Simulation summary

According to rev-vdW-DF2, P substituting for Se (site 2 of 3) in W2SSe3 (space group P3m1) (1 in 12) has a lattice constant a of 3.274 Å, a lattice constant c of 12.71 Å, a mean distance from the doped site to its 3 nearest neighbours of 2.435 Å and a change in volume per atom of -1.317 %. According to DFT (PBE), BaSrF4 (space group Pmn21) has a lattice constant a of 4.018 Å, a lattice constant b of 6.631 Å, a lattice constant c of 7.761 Å, a density of 4.833 g/cm³, a mean distance to the nearest neighbour of 2.533 Å and a shortest distance between two atoms of 2.460 Å. According to DFT (PBEsol), the (001) face of B4Fe2Mo (space group Immm, No. 71) (12.5 Å film) has a work function of 4.71 eV. At the DFT (PBE) level, AsIn2P (space group P-4m2, No. 115) shows a lattice constant a of 4.291 Å, a lattice constant c of 6.080 Å, a density of 4.976 g/cm³, a mean distance to the nearest neighbour of 2.615 Å and a mean distance from In to its 4 nearest neighbours of 2.630 Å. At the DFT (PBE) level, a neutral Ge vacancy (site 4 of 4) in Ge2Si3 (space group Imm2) (30-atom cell, Ge-rich) shows a formation energy of 3.03 eV. According to DFT (PBE), the (001) face of GeSiTi (space group C2/c, No. 15) (6.5 Å film) has a surface energy of 1.69 J/m². According to DFT (PBEsol), the point defect Mn_Nb in NbNiSi (space group F-43m, No. 216) (1 in 8) (remark: doubtful) has a density of states within about 0.4 eV of the Fermi level of 0.623 states/eV per atom and a spin polarisation near the Fermi level of 2.18 %. According to DFT (PBE), the (111) surface of Co3Au (space group Pm-3m) (8.4 Å film) has a largest spin moment on one atom of 1.879 μB. According to GFN1-xTB (tight binding), the point defect Al_C in CSi7 (space group R3, No. 146) (1 in 4) has a density of states within about 0.4 eV of the Fermi level of 0.279 states/eV per atom. At the DFT-LDA level, a neutral Ga-on-As antisite (site 2 of 2) in Ga2PAs (space group R3m) (32-atom cell) shows a mean outward shift of the defect site's first shell of neighbours of 0.001 Å and a largest shift of a host atom of 0.053 Å. According to SevenNet-0 (machine-learned potential), Bi3LuO9Y2 (space group P31m, No. 157) has a transverse speed of sound in a polycrystal of 1.924 km/s and an elastic Debye temperature of 264.3 K. At the DFT (PBEsol) level, Sb substituting for Te in a sheet of MoTe2 (12.5% Sb) (remark: doubtful) shows a work function of 4.99 eV. At the DFT (r2SCAN) level, a neutral O vacancy (site 2 of 4) in KLaFeTaO6 (space group P4mm) (30-atom cell) (remark: not the ground state) shows a density of states within about 0.4 eV of the Fermi level of 0.173 states/eV per atom, a spin polarisation near the Fermi level of -81.96 %, a net spin moment of the cell of 11.23 μB and a largest spin moment on one atom of 3.578 μB. According to DFT (PBEsol), the (100) face of AsCr2P (space group Pmn2_1, No. 31) (7.8 Å film) (remark: doubtful) has a mean distance to the nearest neighbour of 2.280 Å, a distance between the film's outermost nuclei of 6.479 Å and a shortest distance between two atoms of 2.188 Å. At the r2SCAN+D3(BJ)-ATM level, the neutral point defect Mo_i in Mo (space group Im-3m, No. 229) (32-atom cell) shows a density of states within about 0.4 eV of the Fermi level of 0.623 states/eV per atom. Measurements on bulk OPb (massicot (β), Pbcm) find a band gap of 2.8 eV (approximate value). According to HSE06+D3(BJ), an ultrathin sheet of beta-OPb (1 layer) has a calculated band gap of 3.70 eV. At the DFT-LDA level, the (11-20) surface of AlBN2 (space group R3m) (5.7 Å film) (remark: doubtful: it includes the strain energy of another functional's geometry) shows a surface energy of 1.48 J/m². At the PW91 level, Ag3NbO4 (space group C2/c) shows a volume of 16.1 Å³ per atom. According to HSEsol, the point defect Ge_Fe (site 2 of 2) in Fe2O14P4Sr (space group P-1, No. 2) (1 in 4) (remark: not the ground state) has a calculated widest gap near the Fermi level of 2.513 eV, a calculated gap between filled and empty levels of 0.124 eV, a net spin moment of the cell of 14 μB and a largest spin moment on one atom of 4.088 μB. According to GLLB-SC, Cl3Y (space group C2/m, No. 12) has a calculated smallest direct gap of 7.951 eV. At the LAK level, monoclinic AlGaO3 (remark: doubtful: it includes the strain energy of another functional's geometry) shows an energy of mixing from Ga2O3 and Al2O3 in the C2/m structure of 9.884 meV/atom. At the PET-OMat-S (machine-learned potential) level, As4Ca3GaLiSr (space group Cm, No. 8) shows a shear modulus (Hill average) of 24.94 GPa, a Young's modulus (Hill average) of 61.92 GPa, a highest zone-centre vibration of the computed cell of 458.7 cm⁻¹ and an energy of mixing from LiCa4GaAs4 and LiSr4GaAs4 in the Cm structure of -4.601 meV/atom. According to hybrid DFT (HSE06), a (11-20) surface slab of SeZn (about 8 Å thick, with S for the outermost Se) has a calculated band gap of 3.22 eV. According to PBE+D3, a sheet of BiSbTe3 (space group P2/m) (2 layers) has a calculated smallest direct gap of 0.493 eV.